Compound	Space group	System	Theory	Remark	Result
Nb3VO8F4	Pmm2	same cell size and shape as TaNb3O8F4	r2SCAN meta-GGA	doubtful	hole effective mass (harmonic mean over directions) 1.678 m_0
Na2AuCoO4	Pm	-1% (100) biaxial strain	DFT (PBEsol)	-	maximum distance from Na to its first-shell neighbors 2.570 Å; perpendicular strain ε_⊥ along the (100) normal 0.214 %
Li2MnCl4	I-42m	+2.4% (001) biaxial strain	r2SCAN meta-GGA	-	magnetization M 0.7 μB per atom
TlYbF3	Pm-3m	-	MS1	4f levels left out	median energy of optical transitions 8.175 eV
HgZn4S2Te3	R3m	-	Stillinger-Weber (force field)	-	bulk elastic modulus 80 GPa
SrZrFe4Ge4	C2/m	-	DFT-LDA	-	DOS within ~0.2 eV of E_F 0.684 states/eV per atom; spin polarisation near the Fermi level -1.94 %; highest spin magnetic moment among all atomic sites 1.749 μB
C7BrF4N	Pna21	-	revM11	-	theoretical minimum direct energy gap 9.475 eV
HfSn2O6	P-31m	-	DSH	-	theoretical bandgap 5.7 eV
MgAg2SnTe3Se	Ama2	-	r2SCAN meta-GGA	-	formation enthalpy -0.4 eV atom⁻¹
CdSnGeO5	C2/c	-	r2SCAN meta-GGA	doubtful	hole effective mass (harmonic mean over directions) 3.709 m_0
LiIn7	Fm-3m	-	r2SCAN meta-GGA	-	volume per atom 25 A^3/atom
C7H9NO2Se	P1	uniaxially strained by +1.2% along [001]	HSE06+D3	-	theoretical bandgap 5.2 eV
PbZnS2	P4/mmm	-	MACE-MPA-0 (machine-learned potential)	-	volume per atom 22 A^3/atom
Fe6InGe	P4/mmm	-	HSE06 hybrid DFT	doubtful: it relaxed to a cell whose proportions differ from the given one's by over 8%	volume per atom 14 A^3/atom
C16H10ZnN4S4	C2	-	MACE-MPA-0+D3(BJ) (machine-learned potential)	doubtful: it relaxed to a cell whose proportions differ from the given one's by over 8%	volume per atom 12 A^3/atom
AgPd3Au2Sn8	Pm	-	DFT (PBEsol)	-	theoretical bandgap 0.0 eV
C6H6S6	P21/c	-	r2SCAN meta-GGA	-	hole effective mass (harmonic mean over directions) 3.530 m_0
Eu2H3F	P-3m1	-	r2SCAN meta-GGA	-	minimum optical phonon frequency ω_min at the Γ point (imaginary modes negative) 78.96 cm-1
AgCu7	R-3m	-	DFT (PBEsol)	-	volume per atom 12 A^3/atom
Au2CdSiSe4	Pmn21	-	DFT (PBEsol)	doubtful	hole effective mass (harmonic mean over directions) 0.576 m_0
PtAg3	Pm-3m	-	HSE12+SOC	-	volume per atom 17 A^3/atom
COSe	R3m	-	AFQMC	-	E_coh 4.633 eV atom⁻¹
Co2Ni	Pnma	-	vdW-DF2	-	magnetization M 1.2 μB per atom
Ga4NbO8	C2/m	-	r2SCAN meta-GGA	-	formation enthalpy -2.3 eV atom⁻¹
Ga2BNP2	Cm	-	DFT (PBEsol)	-	theoretical minimum direct energy gap 0.573 eV
Sc2In3AlN6	P3m1	+1.2% (0001) biaxial strain	HSE06 hybrid DFT	-	cell parameter a 3.224 Å; unit-cell parameter c 15.51 Å; density 6.488 g/cc; mean NN distance 2.244 Å; minimum first-shell coordination distance d_min of Al 2.159 Å; maximum distance from Al to its first-shell neighbors 2.161 Å
MnFe	Cmmm	-1.2% biaxial strain in the (010) plane	MEAM (force field)	-	energy difference ΔE with respect to the unstrained lattice 1.498 meV/atom; mean in-plane stress σ_∥ (positive = tensile) -1.713 GPa
Bi2InO4F	C2/m	+1.6% (001) biaxial strain	r2SCAN meta-GGA	-	cell parameter a 10.81 Å; length of lattice vector b 3.481 Å; unit-cell parameter c 6.781 Å; density 8.896 g/cc; mean NN distance 2.280 Å; minimum first-shell coordination distance d_min of O 2.198 Å
ordered Nb0.8Ta0.2C	I4/m	-	DFT (PBEsol)	-	DOS within ~0.2 eV of E_F 0.355 states/eV per atom; Hill shear modulus 212.8 GPa; Hill-averaged Young's modulus 524.2 GPa; elastic constant C11 671.7 GPa; elastic constant C12 165.4 GPa; elastic constant C13 139.2 GPa
ZrIr2SiGe	I4mm	-	r2SCAN meta-GGA	-	volume per atom 16 A^3/atom
KNdO2	R-3m	-	PBEsol+SOC	-	DOS within ~0.2 eV of E_F 1.149 states/eV per atom; highest spin magnetic moment among all atomic sites 2.804 μB; largest orbital moment magnitude on any atom 1.957 μB
La7YO12	Pm	at 3 GPa	HSE06 hybrid DFT	-	theoretical minimum direct energy gap 4.036 eV; median energy of optical transitions 9.901 eV